Simulation summary

* 4H-SiC, Ru_i, total magnetic moment 1 μB for q = +1 and 0 μB for q = 0, metastable configuration at q = 0: r2SCAN (remark: one charge is never the lowest (negative U); a lower electronic state was found; the carrier changes its orbital on the way; from an extrapolated curve; such barriers missed their lab check, and real ones can be far lower) classical barrier for electron capture at charge state +1 (configuration-coordinate diagram) 0.03 eV
* beta-Si3N4 (space group P63/m), vacancy of Si next to interstitial H, net spin 1 μB at charge -2 and 0 μB at charge -3: DD-r²SCAN (remark: one charge is never the lowest (negative U); from an extrapolated curve; such barriers missed their lab check, and real ones can be far lower) classical activation energy for hole capture at charge -3, from the CC diagram 1.97 eV
* antiferrodistortive SrTiO3, Ag_Ti, total spin moment of 0 μB in the +1 charge state and 1 μB in the 0 charge state: HSE06 (remark: the same atoms are lower as another defect; one charge is never the lowest (negative U); the carrier changes its orbital on the way; depends on the cell's size; may include a distortion of the host itself; from an extrapolated curve; such barriers missed their lab check, and real ones can be far lower) classical barrier for electron capture at charge state +1 (configuration-coordinate diagram) 0.36 eV
* HfZrO4 (space group No. 7), Ti_Hf, total spin moment of 1 μB in the +1 charge state and 0 μB in the 0 charge state: DD-r²SCAN (remark: the same atoms are lower as another defect; the host also self-traps holes; from an extrapolated curve; such barriers missed their lab check, and real ones can be far lower) classical activation energy for hole capture at charge 0, from the CC diagram 0.02 eV, Marcus-theory energy barrier to hole capture, initial charge 0 0.03 eV
* anatase TiO2, Ni_Ti, total spin moment of 1 μB in the -1 charge state and 2 μB in the -2 charge state: HISS (remark: a lower electronic state was found; the host also self-traps holes; from an extrapolated curve; such barriers missed their lab check, and real ones can be far lower) classical activation energy for hole capture at charge -2, from the CC diagram 0.05 eV
* cubic Y2O3, O_i, total magnetic moment 0 μB for q = 0 and 1 μB for q = -1, metastable configuration at q = 0: DD-r²SCAN (remark: a lower electronic state was found; one charge is never the lowest (negative U); one vibration describes it poorly; the host also self-traps holes; such barriers missed their lab check, and real ones can be far lower) classical activation energy for hole capture at charge -1, from the CC diagram 0.05 eV
* cubic diamond (C), Cl_C, total spin moment of 2 μB in the +1 charge state and 3 μB in the 0 charge state: r2SCAN (remark: the spin is unsure; the carrier changes its orbital on the way; from an extrapolated curve; such barriers missed their lab check, and real ones can be far lower) classical barrier for electron capture at charge state +1 (configuration-coordinate diagram) 0.92 eV, classical activation energy for hole capture at charge 0, from the CC diagram 0.74 eV
* zinc-blende AlAs (space group F-43m), interstitial H, net spin 1 μB at charge 0 and 0 μB at charge -1: DD-r²SCAN (remark: one charge is never the lowest (negative U); from an extrapolated curve; such barriers missed their lab check, and real ones can be far lower) classical barrier for electron capture at charge state 0 (configuration-coordinate diagram) 0.19 eV, nonradiative electron capture barrier in the Marcus approximation, charge state 0 before capture 0.29 eV, classical activation energy for hole capture at charge -1, from the CC diagram 0.00 eV, Marcus-theory energy barrier to hole capture, initial charge -1 0.01 eV
* GaN, nearest-neighbor V_Ga–Cd_Ga pair, total spin moment of 2 μB in the -2 charge state and 1 μB in the -3 charge state: DD-r²SCAN (remark: the pair isn't bound at some charges; from an extrapolated curve; such barriers missed their lab check, and real ones can be far lower) classical activation energy for hole capture at charge -3, from the CC diagram 1.92 eV
* α-Al2O3 (space group No. 167), nearest-neighbor H_i–Si_Al pair, total spin moment of 0 μB in the +2 charge state and 1 μB in the +1 charge state: r2SCAN (remark: it has rearranged away from the named sites; one charge is never the lowest (negative U); the pair isn't bound at some charges; one vibration describes it poorly; from an extrapolated curve; such barriers missed their lab check, and real ones can be far lower) classical barrier for electron capture at charge state +2 (configuration-coordinate diagram) 0.39 eV, nonradiative electron capture barrier in the Marcus approximation, charge state +2 before capture 0.19 eV
* m-HfO2, nearest-neighbor H_i–Sn_Hf pair, total magnetic moment 0 μB for q = -1 and 1 μB for q = -2, metastable configuration at q = -2: HSE06 (remark: one charge is never the lowest (negative U); the pair isn't bound at some charges; from an extrapolated curve; such barriers missed their lab check, and real ones can be far lower) classical barrier for electron capture at charge state -1 (configuration-coordinate diagram) 0.09 eV, nonradiative electron capture barrier in the Marcus approximation, charge state -1 before capture 0.10 eV
* diamond cubic Si (space group Fd-3m), Au on Si's site next to interstitial Na, net spin 1 μB at charge +1 and 0 μB at charge 0: r2SCAN (remark: the spin is unsure; from an extrapolated curve; such barriers missed their lab check, and real ones can be far lower) classical activation energy for hole capture at charge 0, from the CC diagram 0.01 eV, Marcus-theory energy barrier to hole capture, initial charge 0 0.01 eV
* bixbyite In2O3, Te_O, total magnetic moment 0 μB for q = +6 and 1 μB for q = +5, metastable configuration at q = +6: HISS (remark: it has rearranged away from the named sites; a lower state was found; one charge is never the lowest (negative U); an unsure charge correction; one vibration describes it poorly; from an extrapolated curve; such barriers missed their lab check, and real ones can be far lower) classical barrier for electron capture at charge state +6 (configuration-coordinate diagram) 0.10 eV, nonradiative electron capture barrier in the Marcus approximation, charge state +6 before capture 0.02 eV
* ZnO, P_O, total magnetic moment 0 μB for q = +5 and 1 μB for q = +4, metastable configuration at q = +5: HSE06 (remark: it has rearranged away from the named sites; the same atoms are lower as another defect; one charge is never the lowest (negative U); an unsure charge correction; from an extrapolated curve; such barriers missed their lab check, and real ones can be far lower) classical barrier for electron capture at charge state +5 (configuration-coordinate diagram) 0.03 eV, nonradiative electron capture barrier in the Marcus approximation, charge state +5 before capture 0.01 eV, Marcus-theory energy barrier to hole capture, initial charge +4 0.00 eV
* diamond-cubic Ge (space group Fd-3m), C on Ge's site next to C on Ge's site, net spin 1 μB at charge -1 and 0 μB at charge -2: HISS (remark: the spin is unsure; the pair isn't bound at some charges; such barriers missed their lab check, and real ones can be far lower) classical barrier for electron capture at charge state -1 (configuration-coordinate diagram) 0.00 eV, nonradiative electron capture barrier in the Marcus approximation, charge state -1 before capture 0.00 eV, Marcus-theory energy barrier to hole capture, initial charge -2 0.75 eV
* α-quartz SiO2 (space group P3221), N on O's site next to interstitial Li, net spin 1 μB at charge -1 and 0 μB at charge -2, in a metastable form at charge -1: HSE06 (remark: one charge is never the lowest (negative U); the pair isn't bound at some charges; one vibration describes it poorly; such barriers missed their lab check, and real ones can be far lower) classical barrier for electron capture at charge state -1 (configuration-coordinate diagram) 1.63 eV